First-principles data

Formula  Symmetry  Case  Theory  Mean NN distance [Å]  z$_{max}$ − z$_{min}$ of the slab's atomic positions [Å]  Shortest nearest-neighbor distance [Å]
HfTiO4  P21/m  (010) surface, 7.3 Å film  PBE  1.882  6.357  1.804